{"formula": "rhombohedral CdIn4Sb4S", "sg": "R3m", "xc": "r2SCAN+rVV10", "permittivity at 633 nm (ε1)": 17, "permittivity at 633 nm (ε2)": 9.8}
{"formula": "romarchite (SnO)", "xc": "r2SCAN+rVV10", "permittivity at 633 nm (ε1)": 10, "permittivity at 633 nm (ε2)": 0.00}
{"formula": "tetragonal SrAu4Ge3", "sg": "P4/mmm", "xc": "DFT-r2SCAN", "permittivity at 633 nm (ε1)": -0.62, "permittivity at 633 nm (ε2)": 16}
{"formula": "tetragonal MgFeRh2C", "sg": "P4/mmm", "xc": "DFT-r2SCAN", "permittivity at 633 nm (ε1)": 4.1, "permittivity at 633 nm (ε2)": 19}
{"formula": "tetragonal HfZrAu2Ge4", "sg": "P4mm", "xc": "DFT-r2SCAN", "permittivity at 633 nm (ε1)": -3.5, "permittivity at 633 nm (ε2)": 25}
{"formula": "monoclinic Ta2Nb5Mo4", "sg": "C2/m", "xc": "DFT-r2SCAN", "permittivity at 633 nm (ε1)": -3.3, "permittivity at 633 nm (ε2)": 26}
{"formula": "cubic Ga4As3N", "sg": "P-43m", "xc": "DFT-r2SCAN", "permittivity at 633 nm (ε1)": 9.7, "permittivity at 633 nm (ε2)": 3.0}
{"formula": "hexagonal Cu3Sn", "sg": "P6_3/mmc", "xc": "DFT-r2SCAN", "permittivity at 633 nm (ε1)": -2.3, "permittivity at 633 nm (ε2)": 26}